DFT results

We ran rev-vdW-DF2//r²SCAN+rVV10 on the removal of one surface atom as Cu(g) on F-covered Cu(111) at a coverage of 1.5 F atoms/nm², starting from the clean surface (0.66 nm² cell) (remark: not checked against measurements; an upper bound) and found that its removal energy (at the easiest site found, with any ligands taken from the surface) is 4.13 eV.
When a pair of neutral Y and Ir atoms in vacuum (lowest electronic state found, spin-unrestricted) is calculated with scalar-relativistic Hartree-Fock (remark: unlike r2SCAN's), the net number of unpaired spins (0.4 Å apart) is 4.
We ran HSE06 on r²SCAN geometries on an H atom (neighbours Ga at 1.70 Å (which has 4 O), In at 1.79 Å (5 O); nearest O at 2.39 and 2.43 Å) at an O vacancy holding one H (charge -1; as H on metal; the missing O was bonded to 2 In and 2 Ga; nearest metals In at 2.0 Å, In at 2.3 Å, Ga at 2.3 Å, Ga at 2.3 Å and In at 2.9 Å) in amorphous InGaZnO_x (In/Ga/Zn molar ratio 3/2/1) (remark: such values missed their lab check, which had only other elements; a learned potential made the glass; it may ionize in a larger cell; metals trap two of the electrons, and in HSE06 such forms are almost never as stable as charge +1) and found that its quadrupole coupling C_Q of ²H is 0.089 MHz and its field-gradient asymmetry η is 0.19.
When a pair of neutral Li and Bi atoms in vacuum (lowest electronic state found, relative to the separate atoms) is calculated with scalar-relativistic Hartree-Fock (remark: not checked against measurements; lacks spin-orbit coupling, which matters here), the interaction energy (1.3 Å apart) is 15.54 eV, the interaction energy (1.4 Å apart) is 11.43 eV, the interaction energy (1.5 Å apart) is 8.512 eV, the interaction energy (1.6 Å apart) is 6.127 eV, the interaction energy (1.8 Å apart) is 3.101 eV and the interaction energy (2 Å apart) is 1.413 eV.
We ran LDA on oxygen-deficient Al-doped rutile TiO2 (2 Ti-site Al and 1 O vacancy in 16 f.u.) (lowest arrangement found, (100) film clamped to the lattice of RuO2, space group P1, the ideal rutile cell's axes) (remark: the same calculation in r2SCAN+rVV10 missed its lab check; the rutile cell can't hold a distortion that may lower it; the cell is polar, so this may be a frozen ferroelectric's response; r2SCAN+rVV10 missed a lab check of how strain shifts anatase's soft mode; undoped rutile TiO2 comes out much too soft) and found that its soft-mode frequency along a is 53 cm-1, its soft-mode frequency along b is 53 cm-1, its soft-mode frequency along c is 92 cm-1, its soft-mode share of the ionic permittivity along a is 0.13, its soft-mode share of the ionic permittivity along b is 0.13 and its soft-mode share of the ionic permittivity along c is 0.24.
We ran r²SCAN+rVV10 on the reaction GeH4(g) + Cl* → GeH3* + HCl(g) (exchange with a surface group; the two bonds swap partners) at a surface Ge atom on Cl-passivated Ge(110) (1.36 nm² cell) (remark: not checked against measurements; a state may be no true minimum; includes the strain of a crowded layer) and found that its reaction energy (from the separated reactants to the adsorbed products, before desorption) is 2.03 eV.
When Al substituting for La (Al_La) in hexagonal lanthanum oxide [P-3m1] (net spin 1 μB at charge +1 and 0 μB at charge 0) is calculated with r2SCAN (remark: from an extrapolated curve; such values missed their lab check), the relaxation energy (charge +1, from the geometry of charge 0) is 0.73 eV and the Huang Rhys factor (charge +1, from the geometry of charge 0) is 30.
We ran PBEsol ΔSCF on r²SCAN+rVV10 geometries on a C atom (bonded to 2 O and C, and to W of the surface) of intact adsorbed EtCOOH on pristine tungsten (110) substrate (coverage 0.88 per nm²) (remark: its lab check passed, but had no case like this) and found that its core-level C 1s binding energy (from the Fermi level, calibrated to one measured line) is 286.58 eV.
We ran r²SCAN + Landauer transport on the asymmetric 33.6° grain boundary (-2 -13 5)/(-3 -3 2) (Σ33) in fcc Ag (remark: this method missed its lab check) and found that its specific resistance is 0.190 fΩ m², its mean electron reflection probability (incident from the (-2 -13 5) grain) is 14.7 %, its mean electron reflection probability (incident from the (-3 -3 2) grain) is 13.9 % and its Landauer conductance per area is 0.7519 ×10¹⁵ S/m².
When interstitial Cl in a non-crystalline In-Ga-Zn mixed oxide (In:Ga:Zn = 1:2:1 by moles of metal) (at a site where it rests at charge -1 as a chloride ion, with Cl bonded to Zn at 2.30 Å, In at 2.94 Å, Fermi level at the conduction band minimum, against ½Cl2) is calculated with HISS (remark: a learned potential made the glass; not checked against measurements; one site in one model), the formation energy (charge -1) is -0.38 eV.
When a pair of neutral Zn and Kr atoms in vacuum (lowest electronic state found) is calculated with scalar-relativistic r²SCAN, the highest occupied orbital energy (3.25 Å apart) is -5.98 eV and the highest occupied orbital energy (3.5 Å apart) is -6.09 eV.
We ran ωB97M-V/C-PCM//B3LYP-D4 on Ge-Si bond breaking by H2O in the water-solvated GeH(SiH3)F-SiH3 cluster model of SiGe (3 further explicit waters, in pure water, an alternative to the lowest path found, direct path with no adduct) (remark: this method missed its lab check; ωB97M-V's barriers for Ge and SiGe are far above those from measured etch rates) and found that its Gibbs energy barrier at 25 °C (largest rise from the reactants or any minimum reached first) is 178.0 kJ/mol.
We ran LAK on hexagonal MgAu2Ga [P63/mmc] (remark: not checked against measurements) and found that its ballistic conductance per area (across the (0001) plane) is 0.359 ×10¹⁵ S/m², its ballistic conductance per area (across the (10-10) plane) is 0.607 ×10¹⁵ S/m², its ballistic conductance per area (across the (11-20) plane) is 0.578 ×10¹⁵ S/m², its ballistic conductance per area (across the (10-11) plane) is 0.581 ×10¹⁵ S/m² and its ballistic conductance per area (mean over all planes) is 0.530 ×10¹⁵ S/m².
When V on C's site in C [Fd-3m] (charge -1, 2 unpaired electrons, no free-carrier scattering, 1e20 defects/cm³) is calculated with PBEsol (partly with r²SCAN force constants) + T-matrix and Boltzmann transport (remark: the same calculation in r2SCAN missed its lab check on dopants that give free carriers; leaves out scattering by the defect's spin or reorientation; from a small supercell, whose images affect the defect strongly), the reduction of the lattice thermal conductivity at 300 K is 76 % and the added thermal resistivity at 300 K is 1.4 m K/kW.
When isolated Mo atom on substrate-free single-layer h-BN with a 21.8° misorientation tilt boundary of pentagons and heptagons having homonuclear N-N bonds is calculated with rev-vdW-DF2 on r²SCAN+rVV10 geometries (remark: the same calculation in r2SCAN+rVV10 missed its lab check), the binding energy (at its deepest site, against the free atom, positive if bound) is 2.11 eV and the energy relative to an adatom on the pristine sheet (at its deepest site) is -1.85 eV.
We ran HSE06 + Boltzmann transport with a constant mean free path on LuNi2B2C [I4/mmm] (r2SCAN structure) (remark: the same calculation in r2SCAN missed its lab check) and found that its ordinary weak-field Hall coefficient at 295 K (negative if electron-like) (field along a) is -2.63 ×10⁻¹⁰ m³/C, its ordinary weak-field Hall coefficient at 295 K (negative if electron-like) (field along c) is -2.88 ×10⁻¹⁰ m³/C and its ordinary weak-field Hall coefficient at 295 K (negative if electron-like) (averaged over directions) is -2.72 ×10⁻¹⁰ m³/C.
When an O–O defect pair (O_i–O_C) in 4H-silicon carbide (4H polytype, charge +2, Cs symmetry) is calculated with RPBE at r²SCAN's lattice, the bond length O-C (at the defect) is 1.458 Å and the mean distance from O to 3 Si neighbours (for the defect's O nearest to Si) is 1.830 Å.
When orthorhombic Mo2Ni6P3 [Pmmn] (r2SCAN structure, axes a < c < b) is calculated with r²SCAN+SOC + Boltzmann transport with a constant mean free path (remark: not checked against measurements), the transverse orbital magnetoresistance Δρ/ρ (averaged over three axes, with field times mean free path at 100 T nm) is 3.1 %, the transverse orbital magnetoresistance Δρ/ρ (averaged over three axes, with field times mean free path at 1000 T nm) is 72 %, the longitudinal orbital magnetoresistance Δρ/ρ (averaged over three axes, with field times mean free path at 100 T nm) is 1.0 % and the longitudinal orbital magnetoresistance Δρ/ρ (averaged over three axes, with field times mean free path at 1000 T nm) is 17 %.
When H at a vacancy trap on the V sublattice of trigonal divanadium nitride [P-31m] (H next to 5 V and 2 N) is calculated with r2SCAN, the shortest H-V distance is 1.93 Å, the shortest H-N distance is 2.30 Å, the distance of H from the nearest ideal V site (an occupied one) is 1.93 Å and the distance of H from the nearest vacated V site is 2.0 Å.
We ran PBEsol ΔSCF on r²SCAN+rVV10 geometries on a surface Ir atom (bonded to H and 9 Ir, and to Se of the adsorbate; 0.1 Å above the adsorbate-free surface's top heavy atom) beside reacted H2Se (split into Se (on Ir) and 2 × H (on Ir)) on bare Ir(111) (coverage 0.98 per nm²) (remark: its lab check passed, but had no case like this; other products may be lower) and found that its core-level Ir 4f7/2 binding energy (from the Fermi level, calibrated to one measured line) is 60.55 eV and its core-level Ir 4f7/2 binding-energy shift (relative to the substrate's own line) is -0.25 eV.
We ran rev-vdW-DF2 on Ru(acac)3 adsorbed on Ru(0001) precovered with 1.3 acac per nm² (1.59 nm² cell, acac: acetylacetonate) and found that its net Bader charge on the adsorbate is -1.07 e, its work function change on adsorption is -0.76 eV and its highest harmonic wavenumber of the adsorbate is 3099 cm-1.
When the gas-phase dissociative electron attachment e⁻ + SiMe2(SiH3) → SiMe(SiH3)⁻ + CH3 is calculated with r²SCAN-D4//ωB97X-D3(BJ) (remark: not checked against measurements), the thermochemical threshold energy at 0 K is 1.42 eV.
When a single copper adatom on Mo(110) whose surface layer is a quarter Bi is calculated with RPBE (remark: not checked against measurements; the added element's arrangement is assumed), the hopping diffusion barrier in the easiest direction is 0.612 eV and the barrier for exchange with a surface atom is 1.111 eV.
We ran HSE06-D3//r²SCAN+rVV10 on SiMe3(NMe2) adsorbed on Si(111), with one CH3 on each top Si atom (coverage 0.87 per nm², intact) (remark: not checked against measurements) and found that its adsorption energy (negative if bound) is -0.45 eV.
When a pair of neutral Kr and Pd atoms in vacuum (lowest electronic state found, classical scattering by the repulsive part of the potential, by centre-of-mass energy) is calculated with scalar-relativistic ωB97M-V (remark: not checked against measurements), the momentum-transfer cross section (at 100 eV) is 4.64 Å², the momentum-transfer cross section (at 300 eV) is 3.01 Å², the momentum-transfer cross section (at 1000 eV) is 1.69 Å² and the momentum-transfer cross section (at 3000 eV) is 0.881 Å².
We ran TASK on r²SCAN geometries on P-doped Ge (Fd-3m, 3.4×10²⁰ cm⁻³, 0.781 at.% substitutional P) (periodic array of neutral dopants, at the undoped r2SCAN lattice, no spin-orbit coupling, conduction band edge taken at L) (remark: not checked against measurements) and found that its dopant scattering potential for electrons (rms matrix element times cell volume, between states 0.96 Å⁻¹ apart and 0.02 eV from the band edge) is 150 eV Å³.
We ran LAK on r²SCAN geometries on InGaZnO4 (R3m) with Hf on 6.25% of the In sites (7.7×10²⁰ cm⁻³) (crystal with Ga and Zn in separate layers, periodic array of neutral dopants, at the undoped r2SCAN lattice, site symmetry 3m, no spin-orbit coupling) (remark: not checked against measurements; another form is close in energy, and other methods may prefer it) and found that its Fermi level above the conduction band edge (undoped host with as many electrons in jellium) is 0.973 eV.
When a C atom (bonded to 2 H, C and S) of gaseous butanethiol (BuSH) (isolated molecule) is calculated with r²SCAN on r²SCAN+rVV10 geometries, the Bader charge of C (ground state) is -0.05 e and the Bader charge of C (with the core hole, counting its charge) is -1.08 e.
When the gas-phase reaction Mo(iPrCp)2H2 → Mo(iPrCp)H2 + iPrCp is calculated with PBE0-D3(BJ), the shortest Mo-C distance to the leaving ligand in the reactant is 2.226 Å, the longest Mo-C distance to the leaving ligand in the reactant is 2.342 Å, the total Wiberg-Mayer bond order to the leaving ligand is 1.71, the Bader charge on the leaving ligand in the reactant is -0.38 e and the electronic dissociation energy to unrelaxed fragments is 597 kJ/mol.
When an O atom (bonded to 3 Ga at 1.83 to 1.93 Å) in a-InGaO (In:Ga = 1:5) (defect-free, quenched sample 2) is calculated with LAK on r²SCAN geometries (remark: such values missed their lab check; a learned potential made the glass), the quadrupole coupling C_Q of ¹⁷O is 4.77 MHz.
We ran LAK ΔSCF on r²SCAN geometries on an O atom (bonded to 1 Al at 1.83 Å and 4 Mo at 2.21 to 2.54 Å; 1.2 Å outside the electrode's outer plane) in a stack of a-Al2O3 between two Mo(110) contacts (6.2 extra O/nm²) (remark: atoms' shifts narrowly missed their lab check; one small model of the interface; the stack has a lower, rebuilt form; the oxide's binding energies are probably too high) and found that its core-level O 1s binding energy (from the Fermi level, calibrated to one measured line) is 530.76 eV.
We ran r²SCAN + T-matrix and Boltzmann transport on the F interstitial (F_i) in gallium phosphide (charge -1, no free-carrier scattering) (remark: this method missed its lab check on dopants that give free carriers; the defect's scattering is probably a little low) and found that its lattice thermal conductivity at 300 K (1e17 defects/cm³) is 103 W/(m K), its lattice thermal conductivity at 300 K (1e18 defects/cm³) is 100 W/(m K), its lattice thermal conductivity at 300 K (1e19 defects/cm³) is 82.2 W/(m K), its lattice thermal conductivity at 300 K (1e20 defects/cm³) is 47.3 W/(m K) and its lattice thermal conductivity at 300 K (1e21 defects/cm³) is 21.4 W/(m K).